Simulation summary

Calculations on monoclinic Ta3Mo2VC6 (tantalum molybdenum vanadium carbide) in Pm, No. 6 ((100) biaxial strain, ε = -3%) with GGA-PBE yield a unit cell dimension a of 5.556 Å, a unit cell dimension b of 3.014 Å, a length of lattice vector c of 7.359 Å, a calculated density of 11.56 g/cm3, a mean distance to the closest neighbouring atom of 2.121 Å and a shortest center-to-vertex distance in the C coordination polyhedron of 2.044 Å. With HSE06 hybrid DFT, we obtain for hexagonal LaPrCl6 (lanthanum praseodymium chloride) in P-6, No. 174 ((0001) biaxial strain, ε = +1.6%) a magnetic moment of 0.2 μB/atom.